Compound  Space group  System  Method  Remark  Total (electronic + ionic) dielectric constant  experiment
SrGeN2  I-42d, #122  -  r2SCAN+D3(BJ)  -  14.0  -
RbLi2BiCl6  R-3  -  DFT (PBEsol)  -  8.9  -
Ba4N2HCl  R-3m, #166  -  DFT (PBEsol)  doubtful  92.7  -
RbCdYBr6  P312  -  r2SCAN+D3(BJ)-ATM  -  6.8  -
Pb3SnO6  R-3, #148  +2% uniaxial strain along [11-20]  DFT (PBEsol)  -  50.3  -
CsK2BiF6  R3  -  r2SCAN+D3(BJ)-ATM  -  6.5  -
Sr2CaB2O6  C2/m, #12  -  r2SCAN+D4  -  11.2  -
K4AuHCl2  P2/m, #10  -  DFT (PBEsol)  -  8.8  -
In2Al3As3P2  Imm2  -  DFT (PBEsol)  doubtful  12.8  -
BaCaCdAs2  Cmc21, #36  -  DFT (PBEsol)  doubtful  19.8  -
LiNbPtHg  F-43m, #216  -  DFT (PBEsol)  doubtful  36.4  -
MgSiO3 ilmenite  -  +1.5% uniaxial strain along [1-100], other dimensions held  r2SCAN meta-GGA  -  9.6  unstrained MgSiO3 (phase not stated): static permittivity = 6 (ceramic, at 1 MHz)
alpha-B  R-3m, #166  -  DFT (PBEsol)  -  9.6  B (β-rhombohedral, R-3m): static permittivity = 11.55 (DC)
Na3TeF  Pm-3m, #221  +1.2% uniaxial strain along [111]  r2SCAN meta-GGA  -  9.5  -
KHCl2  R-3m, #166  -  DFT (PBEsol)  -  6.8  -
Fr2RbH3  I4/mmm, #139  -  r2SCAN meta-GGA  -  10.2  -